lone Mo adatom on an octahedrally coordinated (1T) HfSe2 monolayer by HSE06//r²SCAN+rVV10 (remark: the same calculation in r2SCAN+rVV10 missed its lab check on barriers; assumes that the spin changes freely along the path) → adatom migration barrier for hopping in the most favourable direction 1.174 eV
polar Pca2₁ phase of Hf0.25Zr0.75O2 with 6.25 cat.% Ba and compensating vacancies on 3.12% of O sites, fully relaxed, one Zr23Hf7Ba2O62 SQS, uniform shift-across (SA) switching path through Pbcm, O passing through the cation planes by DFT-PBEsol (remark: not checked against measurements) → activation barrier for ferroelectric switching 119.7 meV per formula unit, ΔE between final and initial polarization states, E_final − E_initial, with dopants kept on their original sites 0.3 meV per formula unit, P_s along c (ΔP/2) 60.3 μC/cm2
amorphous In-Zn mixed oxide with a molar In-to-Zn ratio of 2:1, O atom (bonded to 2 In and 1 Zn at 2.01 to 2.15 Å), defect-free, melt-quenched sample 6 by r²SCAN with semicore states (remark: such values missed their lab check; a learned potential made the glass) → ¹⁷O C_Q 5.05 MHz
amorphous indium gallium zinc oxide with an atomic ratio of In:Ga:Zn = 2:3:1, O atom (of a hydroxyl; neighbours Ga at 1.86 Å (which has 4 O), In at 2.11 Å (6 O); H at 1.023 Å; 1.02 Å from the defect) at interstitial H (charge +1; as a hydroxyl; nearest metals Ga at 2.3 Å, In at 2.6 Å, In at 2.7 Å, In at 2.9 Å and In at 2.9 Å), 1 eV line broadening, absolute energy scale set by the measured peak of ZnO by r²SCAN with half a core hole (remark: such values missed their lab check; a learned potential made the glass) → photon energy at which the O K-edge absorption cross section first reaches 0.25 Mb 533.31 eV, intensity-weighted mean energy of the O K-edge absorption (528–548 eV) 540.48 eV, oxygen K-edge absorption peak energy (1st of 3 peaks) 534.7 eV, O K-edge NEXAFS peak energy (2nd peak out of 3) 537.3 eV, O K-edge XANES peak position (peak 3 of 3) 541.7 eV
oxygen vacancy in amorphous indium–tungsten oxide (In:W atomic ratio 14:1), E_F − E_CBM = 0, Δμ = 0 with respect to ½O2 by DFT-r2SCAN (remark: a learned potential made the glass; not checked against measurements; single trapped electrons weren't searched, and may be lower in hybrids; some of its traps are shallow in r2SCAN, and may ionise in a larger cell; at some sites another trap is over 1 eV lower) → standard deviation of the formation energy over sites, charge state 0 0.85 eV
bare tetragonal SrTiO3(001), TiO2-ended, ordered monolayer of the thiol C18H38S (R-SH → RS* + H*, R = octadecyl, H* on a surface anion), 1-molecule cell, 3.3 molecules/nm² by rev-vdW-DF2 (remark: this kind of calculation missed its lab check; such changes were mostly too negative) → change in work function after coating, taken as the vacuum-level step with band bending neglected 0.17 eV
sinoite (Si2N2O), B_Si-B_Si associate, charge -1, spin 1/2, about C1 symmetry, nucleus: B with 1 O at 1.46 Å and 3 N at 1.55 to 1.68 Å, part of the defect, 1.68 Å from the atom with the most spin by r²SCAN on HSE06 geometries (remark: in a test radical the isotropic part was over 25% off the all-electron value) → isotropic hyperfine parameter a for ¹¹B -17.1 MHz, ¹¹B anisotropic hyperfine constant b (A∥ = a + 2b) 1.75 MHz
pristine (10-10) surface of wurtzite ZnO, ordered monolayer of the carboxylic acid C7HF5O2 (R-COOH → RCOO* + H*, R = pentafluorophenyl, H* on a surface anion), 2-molecule cell, 2.39 molecules/nm² by rev-vdW-DF2 (remark: this kind of calculation missed its lab check; such changes were mostly too negative) → change in work function after coating, taken as the vacuum-level step with band bending neglected -0.12 eV